Computed values

formula & space group & case & functional & remark & formation enthalpy [eV] \\
\hline
Ca2IrPt3Si4 & P-4m2 & v(Ca) (q = 0) center, 30-atom cell, chemical potentials of the pure elements & SevenNet-l3i5 (machine-learned potential) & - & 2.88 \\
Ti5Ga2N3 & R-3m & v(Ti) (q = 0) center (site 3 of 3), 40-atom cell, chemical potentials of the pure elements & BEEF-vdW & doubtful: it includes the strain energy of another functional's geometry & 2.74 \\
TiMo3S6Se2 & Pmm2 & v(S) (q = 0) center (next to 2 Mo and 1 Ti), 24-atom cell, chemical potentials of the pure elements & r2SCAN+D3(BJ) & - & 2.58 \\
Ca2Pd3Sn2 & R3m & v(Sn) (q = 0) center (11-fold site), 28-atom cell, chemical potentials of the pure elements & MS-PBEl & doubtful: it includes the strain energy of another functional's geometry & 1.39 \\
Ba2IrCuO6 & I4/m & H(i) (q = 0) center, 30-atom cell, chemical potentials of the pure elements & PET-OMat-S (machine-learned potential) & not the ground state & -0.98 \\
Cs4HgP2 & R-3m & P(Hg) (q = 0) center, 28-atom cell, chemical potentials of the pure elements & LDA & doubtful: it includes the strain energy of another functional's geometry & 0.68 \\
In7GaSe6S2 & P1 & v(In) (q = 0) center (site 5 of 7), 32-atom cell, chemical potentials of the pure elements & r2SCAN+D3(BJ) & doubtful & 2.55 \\
V5GaB2 & I4/mcm & Va(V) (q = 0) center (14-fold site), 32-atom cell, chemical potentials of the pure elements & PET-OMAD-S (machine-learned potential) & - & 3.30 \\
Yb3Pt4 & R-3 & v(Pt) (q = 0) center (site 1 of 3), Yb-rich limit, 28-atom supercell & HSE06 & doubtful: it includes the strain energy of another functional's geometry & -0.48 \\
Ga4Al2P3Sb3 & Pm & v(P) (q = 0) center (site 1 of 3), 24-atom cell, chemical potentials of the pure elements & HSE06 & doubtful: it includes the strain energy of another functional's geometry & 3.52 \\
Bi4Sb2SeTe8 & P3m1 & v(Te) (q = 0) center (site 2 of 8), 45-atom cell, chemical potentials of the pure elements & r2SCAN+D3(BJ) & - & 1.86 \\
BaNpP2O8 & C2/c & v(O) (q = 0) center (site 3 of 4), 48-atom cell, chemical potentials of the pure elements & MACE-MPA-0 (machine-learned potential) & - & 4.72 \\
MgRh2BiO6 & R3 & Rh(Bi) (q = 0) center, 40-atom cell, chemical potentials of the pure elements & GAM & doubtful: it includes the strain energy of another functional's geometry & 0.99 \\
Mg3Y3PdGa2 & P31m & Y(i) (q = 0) center, 27-atom cell, chemical potentials of the pure elements & r2SCAN & doubtful: a label or description may not fit the structure that was computed & 2.86 \\
AlBNP & R3m & O(i) (q = 0) center, 64-atom cell, chemical potentials of the pure elements & r2SCAN+D3(BJ) & - & -2.21 \\
Bi2AgIrO8 & P2/m, no. 10 & neutral Ir on the Bi site, 24-atom supercell, elemental reference states & PBEsol & - & 1.07 \\
Sc2SeS & R3m & neutral Sc vacancy (site 2 of 2), 52-atom cell, from the pure elements & r2SCAN & - & 1.85 \\
CoNi2Sb & P4/mmm & v(Sb) (q = 0) center, 32-atom cell, chemical potentials of the pure elements & PBEsol & - & 3.26 \\
Na3N & Pm-3m & neutral N vacancy, 32-atom cell, N-rich & r2SCAN+D3(BJ) & doubtful: it includes the strain energy of another functional's geometry & 0.07 \\
Fe3Co4Pt & I4/mmm & Fe(Pt) (q = 0) center, 32-atom cell, chemical potentials of the pure elements & PET-OMat-S (machine-learned potential) & - & 0.00 \\
NbWGe2Si2 & P4mm & v(Ge) (q = 0) center (next to 4 Ge, 1 Nb, 1 Si and 4 W), 24-atom cell, chemical potentials of the pure elements & r2SCAN & - & 2.20 \\
Pd3Se & P1 & v(Pd) (q = 0) center (9-fold site), Se-rich limit, 32-atom supercell & PBEsol & - & 0.51 \\
Ti2Mo2S5Se3 & P3m1 & v(Se) (q = 0) center (site 1 of 3), 36-atom cell, chemical potentials of the pure elements & r2SCAN+D3(BJ) & - & 3.22 \\
Sr2TaO4 & I4/mmm & neutral Ta interstitial, 35-atom cell, from the pure elements & N12 & doubtful: it includes the strain energy of another functional's geometry & 6.24 \\